First-principles data

[HISS] O3≡Si• + CH3 near the polar-face SiO2/4H-SiC interface, depth 4.6 Å in a-SiO2 from interface 1, on Si-face 4H-SiC (0001) (remark: one site in one model; the site was built around H, so may be tight; a lower structure may be missing; not checked against measurements): passivation reaction energy (negative if exothermic) exchanging atoms with graphite and H2 molecules (Fermi level at mid-gap of 4H-SiC) = -2.39 eV, passivation energy ΔE_pass with CH4 as precursor and 1/2 H2 as by-product (negative = exothermic), E_F at midgap of 4H-SiC = -0.94 eV